r2SCAN meta-GGA predicts that In2Te2Se in Cc has a formation energy per atom of -0.5 eV atom⁻¹.

r2SCAN meta-GGA predicts that AlLiSiS4 in P222 has a formation energy per atom of -1.1 eV atom⁻¹.

r2SCAN meta-GGA predicts that Ga25Na9N25 in P3m1 has a formation energy per atom of -0.5 eV atom⁻¹.

r2SCAN+rVV10 predicts that GaKTe2 in I-42d has a formation energy per atom of -0.8 eV atom⁻¹.